Computed values

We ran optB88-vdW//rev-vdW-DF2 on the splitting of adsorbed MoCl into molybdenum and chlorine adatoms on the (110) face of molybdenum already covered with 6.2 iodine atoms per square nanometer (1.12 nm² cell) (remark: this method puts whole depositions too far uphill) and found that its reaction energy with each species adsorbed separately is -0.30 eV.
When splitting of CH3C(C)C(CH)CH3* into co-products CH3C(C)CCH3* and CH* on the (0001) face of ruthenium is calculated with rev-vdW-DF2 (remark: not checked against measurements), the reaction energy with each species adsorbed separately is 0.05 eV.